{"compound": "Ru8B3", "space_group": "P63/mmc", "system": "slab: large", "method": "DFT (r2SCAN)", "adsorption energy E_ads of O at the r2SCAN level [eV]": -0.60}
{"compound": "Pt₄Pd₃Ta", "space_group": "I4/mmm", "system": "(001)-oriented surface", "method": "DFT (r2SCAN)", "adsorption energy E_ads of O at the r2SCAN level [eV]": 1.23, "DFT-r2SCAN OOH adsorption energy [eV]": 3.43, "E_ads(O) − E_ads(OOH) (r²SCAN) [eV]": -2.21}
{"compound": "Pd₃S", "space_group": "Cmcm", "system": "(112)-oriented surface", "method": "DFT (r2SCAN)", "adsorption energy E_ads of O at the r2SCAN level [eV]": 1.58, "DFT-r2SCAN OOH adsorption energy [eV]": 3.41, "E_ads(O) − E_ads(OOH) (r²SCAN) [eV]": -1.83}
{"compound": "PdIr₅RhMn₅Cr", "space_group": "I4mm", "system": "(001)-oriented surface", "method": "DFT (r2SCAN)", "adsorption energy E_ads of O at the r2SCAN level [eV]": -1.35, "adsorption energy E_ads of N at the r2SCAN level [eV]": -1.40, "r2SCAN-calculated ΔΔE_ads(N − O) [eV]": -0.05}
{"compound": "Pt₁₉OsNi₁₆Co₄", "space_group": "I4", "system": "(121)-oriented surface", "method": "DFT (r2SCAN)", "adsorption energy E_ads of O at the r2SCAN level [eV]": -0.24, "adsorption energy E_ads of N at the r2SCAN level [eV]": -0.91, "r2SCAN-calculated ΔΔE_ads(N − O) [eV]": -0.67}
{"compound": "Pd5Au3InSn", "space_group": "C2/m", "system": "(001) surface, slab: large", "method": "DFT (r2SCAN)", "adsorption energy E_ads of O at the r2SCAN level [eV]": 2.69, "DFT-r2SCAN OOH adsorption energy [eV]": 4.54, "E_ads(O) − E_ads(OOH) (r²SCAN) [eV]": -1.86}
{"compound": "Sc₃LiSb₂Te₂", "space_group": "R3̄m", "system": "(0001)-oriented surface, slab: large", "method": "DFT (r2SCAN)", "adsorption energy E_ads of O at the r2SCAN level [eV]": 0.63}
{"compound": "PtNi₂", "space_group": "Immm", "system": "(031)-oriented surface, slab: large", "method": "DFT (r2SCAN)", "adsorption energy E_ads of O at the r2SCAN level [eV]": 0.04}
{"compound": "PbTa₄C₂PS₂", "space_group": "P6̄m2", "system": "(0001)-oriented surface, slab: large", "method": "DFT (r2SCAN)", "adsorption energy E_ads of O at the r2SCAN level [eV]": 1.01}
{"compound": "Nb₄Ti₄Sc₂NaN₁₁", "space_group": "P6₃mc", "system": "(0001)-oriented surface", "method": "DFT (r2SCAN)", "adsorption energy E_ads of O at the r2SCAN level [eV]": -0.64}
{"compound": "AlIr₃Fe₄", "space_group": "Pmmm", "system": "(001)-oriented surface, slab: large", "method": "DFT (r2SCAN)", "adsorption energy E_ads of O at the r2SCAN level [eV]": -0.21}
{"compound": "iron monoboride", "space_group": "Cmcm", "system": "(111)-oriented surface, slab: large", "method": "DFT (r2SCAN)", "adsorption energy E_ads of O at the r2SCAN level [eV]": -0.74}
{"compound": "LiCu3", "space_group": "P63/mmc", "system": "(0001) surface", "method": "DFT (r2SCAN)", "adsorption energy E_ads of O at the r2SCAN level [eV]": 0.08, "DFT-r2SCAN CO adsorption energy [eV]": -1.02, "E_ads(O) − E_ads(CO) (r²SCAN) [eV]": 1.11}
{"compound": "NiCo₅GeSi", "space_group": "P2₁/m", "system": "(001)-oriented surface, slab: large", "method": "DFT (r2SCAN)", "adsorption energy E_ads of O at the r2SCAN level [eV]": 0.21}
{"compound": "Pt₄IrCo₄", "space_group": "Cmmm", "system": "(191)-oriented surface", "method": "DFT (r2SCAN)", "adsorption energy E_ads of O at the r2SCAN level [eV]": 0.00}
{"compound": "Zn₂Co", "space_group": "P3̄m1", "system": "(011̄1)-oriented surface, slab: large", "method": "DFT (r2SCAN)", "adsorption energy E_ads of O at the r2SCAN level [eV]": 0.16}